DFT results

crystal	symmetry	system	method	remark	result
NiSi	Pnma	Si excess of 0.2 at.%	RPBE + dilute-defect thermodynamics	the same calculation in r2SCAN missed its lab check on diffusion in compounds; a lower path may exist	total effective barrier to diffusion via V_Ni in the a direction at 300 °C, formation and migration included 2.39 eV; total effective activation energy Qa for diffusion parallel to the a axis by the Ni antisite/vacancy defect pair at 300 °C, sum of formation and migration terms 7.61 eV; total effective activation energy Qa for diffusion parallel to the a axis by the Si antisite/vacancy defect pair at 300 °C, sum of formation and migration terms 1.99 eV
Ni2Si	Pnma	0.2 at.% excess Si	r2SCAN + dilute-defect thermodynamics	this method missed its lab check on diffusion in compounds	effective diffusion activation energy, Ni vacancy mechanism, c direction, 300 °C, including vacancy formation and migration 1.15 eV; Arrhenius activation energy of Dc for the Si antisite-vacancy pair at 300 °C, including defect formation and migration 1.12 eV; c-axis effective activation energy for diffusion mediated by Ni interstitials at 300 °C, E_f + Em 4.49 eV; c-axis effective activation energy for diffusion mediated by Si interstitials at 300 °C, E_f + Em 3.55 eV
Ni5Al3	Cmmm	0.2 atomic percent excess aluminum, in the setting with a shorter than b	RPBE + dilute-defect thermodynamics	the same calculation in r2SCAN missed its lab check on diffusion in compounds	total effective barrier to diffusion via V_Ni in the a direction at 300 °C, formation and migration included 1.98 eV; Q_eff (E_f + Em) for diffusion via Ni interstitials, ∥ a, 300 °C 4.07 eV